Calculated properties

[r²SCAN] amorphous indium gallium oxide with an atomic In:Ga ratio of 2:1, In atom (bonded to 6 O; 3.47 Å from the defect) at an O vacancy (charge +2; the missing O was bonded to 2 In and 1 Ga; nearest metals Ga at 1.8 Å, In at 2.5 Å, In at 2.6 Å, In at 2.9 Å and In at 3.4 Å) (remark: such values missed their lab check, which had only other elements; a learned potential made the glass; includes a lasting rearrangement of the glass): quadrupole coupling C_Q of ¹¹⁵In = 176 MHz, field-gradient asymmetry η = 0.59